According to DFT-r2SCAN, Sc₅Co₂Au [I4/mcm] has an ε_2^inter(3 eV) of 11 and an ε_2^inter(5 eV) of 6.1. At the DFT-r2SCAN level, Ti₂Ta [P6/mmm] shows an ε_2^inter(0.5 eV) of 71, an ε_2^inter(0.75 eV) of 44, an ε_2^inter(1 eV) of 40, an ε_2^inter(1.25 eV) of 27, an ε_2^inter(1.5 eV) of 23 and an ε_2^inter(2 eV) of 32. According to DFT-r2SCAN, LaAu₂Al₂ [P4/nmm] has an ε_2^inter(3 eV) of 7.3 and an ε_2^inter(5 eV) of 8.7. According to DFT-r2SCAN, Sc₃Pd₄Al₂ [P3̄m1] has an ε_2^inter(0.5 eV) of 103, an ε_2^inter(0.75 eV) of 71, an ε_2^inter(1 eV) of 38, an ε_2^inter(1.25 eV) of 32, an ε_2^inter(1.5 eV) of 20 and an ε_2^inter(2 eV) of 11. At the DFT-r2SCAN level, La₂Rh₃AuAs₄ [P4̄m2] shows an ε_2^inter(0.5 eV) of 51, an ε_2^inter(0.75 eV) of 30, an ε_2^inter(1 eV) of 23, an ε_2^inter(1.25 eV) of 24, an ε_2^inter(1.5 eV) of 20 and an ε_2^inter(2 eV) of 12. At the DFT-r2SCAN level, Y6ZnAl5 [Cmmm] shows an ε_2^inter(0.5 eV) of 4.3, an ε_2^inter(0.75 eV) of 4.8, an ε_2^inter(1 eV) of 10, an ε_2^inter(1.25 eV) of 23, an ε_2^inter(1.5 eV) of 42 and an ε_2^inter(2 eV) of 30. According to DFT-r2SCAN, Na₂NiH₅ [P4/mmm] has an ε_2^inter(3 eV) of 0.25 and an ε_2^inter(5 eV) of 5.2. At the DFT-r2SCAN level, MgIrPdGa [Pmmm] shows an ε_2^inter(3 eV) of 9.8 and an ε_2^inter(5 eV) of 6.4.